Calculated properties

Task: estimate the DFT (r2SCAN) result for tetragonal Sn4CuNi [#123].
Answer: Sn 5p orbital occupancy per atom 2.6 and DOS-weighted average of E − E_F over occupied Sn 5p states -3.85 eV

Q: What does DFT (r2SCAN) give for monoclinic GaCdSbO5 [#15]?
A: The Cd 4d orbital occupancy per atom is 9.9, the occupied Cd 4d band centre relative to the VBM is -6.18 eV, the Ga 4s orbital occupancy per atom is 0.5, the occupied Ga 4s band centre relative to the VBM is -5.52 eV, the Ga 4p orbital occupancy per atom is 0.8 and the occupied Ga 4p band centre relative to the VBM is -3.32 eV.

Q: What does DFT (r2SCAN) give for hexagonal Hg3Er [#194]?
A: The Er 5d orbital occupancy per atom is 2.7, the DOS-weighted average of E − E_F over occupied Er 5d states is -2.56 eV, the Hg 5d orbital occupancy per atom is 9.9 and the DOS-weighted average of E − E_F over occupied Hg 5d states is -7.78 eV.

Q: What does DFT (r2SCAN) give for orthorhombic In3Zr12Sb [#47]?
A: The Zr 4d orbital occupancy per atom is 3.1, the DOS-weighted average of E − E_F over occupied Zr 4d states is -1.44 eV, the In 5s orbital occupancy per atom is 1.1, the DOS-weighted average of E − E_F over occupied In 5s states is -6.27 eV, the In 5p orbital occupancy per atom is 2.6 and the DOS-weighted average of E − E_F over occupied In 5p states is -2.24 eV.